{"formula": "W3Pd13", "sg": "Amm2, No. 38", "xc": "r2SCAN meta-GGA", "lattice constant a [Å]": 7.622, "lattice constant b [Å]": 7.924, "lattice constant c [Å]": 7.908}
{"formula": "Cs2K4IBr5", "sg": "Cmmm", "xc": "DFT (PBEsol)", "mean electronic relative permittivity": 2.654, "long-wavelength refractive index (mean over directions)": 1.629}
{"formula": "In15Ga9Te12As2Se10", "sg": "Cm, No. 8", "case": "dopants on nearby sites", "xc": "r²SCAN+rVV10", "remark": "doubtful: the reference from which the result counts may be unsound", "interaction energy of the pair (negative for attraction) [eV]": -0.128}
{"formula": "Sc2Zn3Al (10-10) surface", "sg": "P63/mmc, No. 194", "case": "9.1 Å slab", "xc": "rev-vdW-DF2", "remark": "doubtful: it includes the strain energy of another functional's geometry", "surface energy [J/m2]": 1.48}
{"formula": "ScSb3Se4Te2", "sg": "Pm, No. 6", "case": "2D slab, 1-layer slab", "xc": "rVV10", "energy of formation [eV/atom]": -0.48}
{"formula": "Sr3Ca5 (11-20) surface", "sg": "R-3m, No. 166", "case": "8.0 Å slab", "xc": "DFT (PBEsol)", "work function [eV]": 2.71}
{"formula": "CrAlSe3", "sg": "Cmc21, No. 36", "xc": "HSE06 hybrid DFT", "computed widest gap near the Fermi level [eV]": 1.237, "computed gap between filled and empty levels [eV]": 1.237, "largest spin moment on one atom [μB]": 3.151}
{"formula": "SrPdSi (001) surface", "sg": "P213, No. 198", "case": "13.0 Å slab", "xc": "HSE06 hybrid DFT", "density of states within about 0.2 eV of the Fermi level [states/eV per atom]": 0.394}
{"formula": "Ti5AlSb2 (101) surface", "sg": "I4/mcm, No. 140", "case": "4.6 Å slab", "xc": "BEEF-vdW", "remark": "doubtful: it includes the strain energy of another functional's geometry", "surface energy [J/m2]": 1.52}
{"formula": "ZrTiSe4", "sg": "P2/m, No. 10", "case": "aluminum-for-titanium substitution, 1 of 4 replaced", "xc": "r²SCAN+D3(BJ)", "lattice constant a [Å]": 6.018, "lattice constant b [Å]": 3.683, "lattice constant c [Å]": 6.371, "mean distance from the doped site to its 6 nearest neighbours [Å]": 2.576, "change in volume per atom [%]": -0.601}
{"formula": "Hf4Ti4C5", "sg": "R3m, No. 160", "case": "chlorine-for-carbon substitution (site 3 of 3), 1 of 10 replaced", "xc": "DFT (PBEsol)", "density of states within about 0.4 eV of the Fermi level [states/eV per atom]": 0.429}
{"formula": "La2Si2O7", "sg": "C2/m, No. 12", "xc": "DFT (PBEsol)", "mean electron mass [m_e]": 0.64}
{"formula": "K2AgCuTe2", "sg": "P-6m2, No. 187", "case": "lead-for-silver substitution, 1 of 4 replaced", "xc": "r2SCAN meta-GGA", "lattice constant a [Å]": 4.671, "lattice constant c [Å]": 10.14, "mean distance from the doped site to its 3 nearest neighbours [Å]": 2.986, "change in volume per atom [%]": 4.869}
{"formula": "Rh2B", "case": "thin film exposing the (001) face, slab thickness of about 8 Å", "xc": "r2SCAN meta-GGA", "computed band gap [eV]": 0.00}
{"formula": "CdZnS2 (110) surface", "sg": "I-42d, No. 122", "case": "4.0 Å slab", "xc": "vdW-DF-cx", "electron affinity [eV]": 3.30}
{"formula": "KPtO6I", "sg": "P312, No. 149", "xc": "r2SCAN meta-GGA", "remark": "doubtful", "hole mass (harmonic mean over directions) [m_e]": 8.480}